Calculated properties

compound  space group  functional  remark  alloy formation energy referenced to the Fm-3m phases of lead and zinc [meV/atom]
ZnPb  P4/mmm  r2SCAN meta-GGA  doubtful: it includes the strain energy of another functional's geometry  216.2